compound, space group, case, method, remark, electron affinity [eV]
(0 1 0)-oriented monoclinic Cd2Se2Te3Zn3 surface, #8, t_film = 8.6 Å, r2SCAN, -, 3.65
(11-20)-oriented rhombohedral CdSe2Te3Zn4 surface, #160, t_film = 4.2 Å, HISS, -, 2.90
Ag2AlF5, -, "(010) film, about 14 Å thick (on the ordered crystal's own axes), with Cl for the outermost F", HSE06, -, 5.57
KMnF4, P21/c, "(010) surface, 3.8 Å film", PBEsol+U, -, 4.51
(0 0 1)-oriented monoclinic CuO4W surface, #14, t_film = 7.9 Å, r2SCAN, not the ground state, 6.03
(11-20)-oriented trigonal AlAs3Ga3P surface, #156, t_film = 7.9 Å, HISS+SOC, -, 3.62
Br5InNa4, -, "(100)-oriented film, thickness ≈ 14 Å, indexed as {310} in the underlying cubic cell", optB88-vdW, -, 2.20
(0 1 0)-oriented orthorhombic Li2O surface, #62, t_film = 4.6 Å, HSE06, -, 1.04
ScAsS, P4/nmm, "(100) surface, 7.3 Å film", PBEsol, -, 4.38
AuInTe2, -, "neutral tellurium antisite on the indium site (Te_In) in a sheet, periodic cell with 32 atoms", r2SCAN, -, 4.36
triclinic BO3Sb, #2, "2D slab, 1 ML", HSE06+D3(BJ), -, 2.04
monoclinic MoS3SeW, #10, "2D slab, 1 ML", LDA, doubtful, 3.79
In5NP2Sb2, R3m, "(11-20) surface, 6.3 Å film", PBEsol, "doubtful: the cells may differ in a second way, such as a distortion that only some of them made, so their differences needn't come from the stated change", 4.38
ordered Sb2S0.5Te2.5, -, 2D slab, PBEsol, -, 4.34
(1 1 0)-oriented orthorhombic ordered Ga0.5Al0.5Sb surface, #29, t_film = 10.6 Å, r2SCAN, -, 4.13
(0 1 0)-oriented orthorhombic S3Sr surface, #41, t_film = 4.0 Å, optB88-vdW, -, 3.33